Formula	System	Method	Remark	Result
Cl-covered Si(110)	reaction Ge2H6(g) + Cl* → GeH3* + GeH3Cl(g) (exchange with a surface group; the two bonds swap partners) at a surface Si atom, lateral cell area of 1.25 nm²	RPBE//r2SCAN+rVV10	not checked against measurements; includes the strain of a crowded layer	precursor-state adsorption energy before reaction (negative = bound) 0.20 eV; net reaction energy including product desorption, from separated reactants to separated products 0.38 eV
(101) surface of α-cristobalite SiO₂ with a single-silanol density of 4.9 nm⁻²	etch step (*O)2SiF2 + H2(g) → (*O)SiHF2 + *OH (H2 breaking the Si-O back bond; once the site has reacted with 1 HF), 1.63 nm² slab model	HSE06-D3(BJ)//r2SCAN+rVV10 with a ωB97M-V cluster correction	not checked against measurements	adsorption energy of the pre-reaction complex (negative if exothermic) -0.10 eV; energy change on forming the product from the separated reactants 0.91 eV